monoclinic PdCuBr6 (No. 12), freestanding sheet, 2 layers by PBEsol+DMFT => largest persistent d-electron local moment in the paramagnet 0.041 Bohr magnetons, max. d-shell μ_inst 1.004 Bohr magnetons, quasiparticle mass renormalization 1.006
orthorhombic CsFeF4 (No. 57) by PBEsol+DMFT (remark: not the ground state) => largest persistent d-electron local moment in the paramagnet 4.801 Bohr magnetons, max. d-shell μ_inst 4.820 Bohr magnetons
orthorhombic Fe3Ni (No. 71) by PBEsol+DMFT => largest persistent d-electron local moment in the paramagnet 1.974 Bohr magnetons, max. d-shell μ_inst 2.442 Bohr magnetons
tetragonal HfCrAuSi2 (No. 119) by PBEsol+DMFT => largest persistent d-electron local moment in the paramagnet 2.723 Bohr magnetons, max. d-shell μ_inst 3.146 Bohr magnetons
trigonal Co4Ni2Cu (No. 156) by PBEsol+DMFT => largest persistent d-electron local moment in the paramagnet 0.944 Bohr magnetons, max. d-shell μ_inst 1.647 Bohr magnetons
tetragonal BaFeCoP2(100) (No. 119), 5.6 Å film by PBEsol+DMFT => largest persistent d-electron local moment in the paramagnet 1.408 Bohr magnetons, max. d-shell μ_inst 2.059 Bohr magnetons, quasiparticle mass renormalization 2.331
rhombohedral Pd3Ni5 (No. 166), Mn-for-Ni substitution (MnNi) (next to 12 Ni), 20% Mn by PBEsol+DMFT => largest persistent d-electron local moment in the paramagnet 3.446 Bohr magnetons, max. d-shell μ_inst 3.635 Bohr magnetons
hexagonal SrCo3B2 (No. 191), neutral missing B atom (VB), 36-atom cell by PBEsol+DMFT => largest persistent d-electron local moment in the paramagnet 0.176 Bohr magnetons, max. d-shell μ_inst 1.386 Bohr magnetons
tetragonal CoPt2Al (No. 139), Sn-for-Al substitution (SnAl), 1 in 8 by PBEsol+DMFT => largest persistent d-electron local moment in the paramagnet 1.566 Bohr magnetons, max. d-shell μ_inst 1.845 Bohr magnetons
tetragonal Ba2TiRuO6 (No. 139) by PBEsol+DMFT => largest persistent d-electron local moment in the paramagnet 1.570 Bohr magnetons, max. d-shell μ_inst 2.000 Bohr magnetons
hexagonal Ta3V3Si2Ge (No. 174) by PBEsol+DMFT => largest persistent d-electron local moment in the paramagnet 0.547 Bohr magnetons, max. d-shell μ_inst 1.917 Bohr magnetons, quasiparticle mass renormalization 1.398
tetragonal SrNi4P2(001) (No. 136), 3.5 Å film by PBEsol+DMFT => largest persistent d-electron local moment in the paramagnet 0.176 Bohr magnetons, max. d-shell μ_inst 0.988 Bohr magnetons, quasiparticle mass renormalization 1.586
Sr2Cu2CoO2Se2 (I4/mmm), (100) surface, 7.8 Å film by PBEsol+DMFT => largest persistent d-electron local moment in the paramagnet 2.688 Bohr magnetons, max. d-shell μ_inst 2.744 Bohr magnetons
tetragonal LiNi2P2 (No. 139) by PBEsol+DMFT => largest persistent d-electron local moment in the paramagnet 0.067 Bohr magnetons, max. d-shell μ_inst 0.989 Bohr magnetons
triclinic Mg2CuAs2O8 (No. 2) by PBEsol+DMFT => largest persistent d-electron local moment in the paramagnet 0.863 Bohr magnetons, max. d-shell μ_inst 0.941 Bohr magnetons
orthorhombic Zr2CrN3(010) (No. 71), 9.0 Å film by PBEsol+DMFT => largest persistent d-electron local moment in the paramagnet 3.412 Bohr magnetons, max. d-shell μ_inst 3.596 Bohr magnetons
Mo3VS6Se2 (P-6m2), Bi substituting for Mo (site 2 of 2), 1 in 9 by PBEsol+DMFT => largest persistent d-electron local moment in the paramagnet 0.537 Bohr magnetons, max. d-shell μ_inst 1.835 Bohr magnetons
tetragonal Y2CoAl (No. 123) by PBEsol+DMFT => largest persistent d-electron local moment in the paramagnet 0.740 Bohr magnetons, max. d-shell μ_inst 1.598 Bohr magnetons, quasiparticle mass renormalization 2.401
orthorhombic LaCrB4 (No. 65) by PBEsol+DMFT => largest persistent d-electron local moment in the paramagnet 0.194 Bohr magnetons, max. d-shell μ_inst 1.929 Bohr magnetons, quasiparticle mass renormalization 1.224
Fe5Pb (P2/m) by PBEsol+DMFT => largest persistent d-electron local moment in the paramagnet 2.336 Bohr magnetons, max. d-shell μ_inst 2.597 Bohr magnetons
monoclinic V2Pt2SSe7 (No. 6) by PBEsol+DMFT => largest persistent d-electron local moment in the paramagnet 1.008 Bohr magnetons, max. d-shell μ_inst 1.984 Bohr magnetons
orthorhombic CuFe2S3(010) (No. 62), 4.8 Å film by PBEsol+DMFT (remark: doubtful: differences from other cells or methods may come from unequal k-meshes, smearings or other settings) => largest persistent d-electron local moment in the paramagnet 1.340 Bohr magnetons, max. d-shell μ_inst 2.241 Bohr magnetons, quasiparticle mass renormalization 2.485
La2CuO4 (Cmce) by PBEsol+DMFT => largest persistent d-electron local moment in the paramagnet 0.791 Bohr magnetons, max. d-shell μ_inst 0.918 Bohr magnetons
cubic MnCu2Ga (No. 225) by PBEsol+DMFT => largest persistent d-electron local moment in the paramagnet 3.353 Bohr magnetons, max. d-shell μ_inst 3.522 Bohr magnetons